Compound & Symmetry & Case & Theory & Remark & Surface energy [J/m²] \\
\hline
InGa2As2Sb(100) surface & I-4m2 & d_slab = 4.2 Å & DFT-LDA & doubtful: it includes the strain energy of another functional's geometry & 0.59 \\
BaRh2GeP(100) surface & I4mm & d_slab = 4.0 Å & HSE06 hybrid DFT & doubtful: it includes the strain energy of another functional's geometry & 1.20 \\
Ti5GaSb2 & I4/mcm & (101) surface, 9.2 Å film & HSE06 hybrid DFT & doubtful: it includes the strain energy of another functional's geometry & 1.67 \\
TiMoSi(001) surface & Pnma & d_slab = 8.0 Å & HSE06 hybrid DFT & doubtful: it includes the strain energy of another functional's geometry & 2.67 \\
scandium aluminate (ScAlO3) & P21/m & (010)-oriented surface, d_slab = 11.3 Å & r2SCAN meta-GGA & - & 1.67 \\
Au8Ga3Sn2(100) surface & C2/m & d_slab = 13.4 Å & BEEF-vdW & doubtful: it includes the strain energy of another functional's geometry & 0.59 \\
AgCu3 & P4/mmm & (110) surface, 7.6 Å film & EAM (force field) & - & 1.16 \\
YRhBi2(100) surface & P4/nmm & d_slab = 6.8 Å & BEEF-vdW & doubtful: it includes the strain energy of another functional's geometry & 0.70 \\
Mg2Nb2O7 & C2/m & (110) surface, 15.5 Å film & HSE06 hybrid DFT & - & 0.72 \\
CsPSSe2(110) surface & Immm & d_slab = 17.0 Å & r²SCAN+SOC & doubtful: it includes the strain energy of another functional's geometry & 0.08 \\
MAX-phase Ti2GaC(11-20) surface & - & d_slab = 4.6 Å & r²SCAN+SOC & doubtful: it includes the strain energy of another functional's geometry & 2.50 \\
Ti2Sn(001) surface & I4/mmm & d_slab = 13.5 Å & DFT-LDA & - & 2.99 \\
L12 UIr3(111) surface & - & d_slab = 9.2 Å & HSEsol & doubtful: it includes the strain energy of another functional's geometry & 2.63 \\
In2Ga2N3As & P3m1 & (11-20) surface, 8.9 Å film & HSE06 hybrid DFT & doubtful: it includes the strain energy of another functional's geometry & 0.65 \\
Pt2AuSn6 & P-31m & (10-10) surface, 11.5 Å film & r2SCAN meta-GGA & - & 0.92 \\
Ti3Ru2Cu(101) surface & P4/mmm & d_slab = 8.7 Å & DFT (PBEsol) & - & 2.79 \\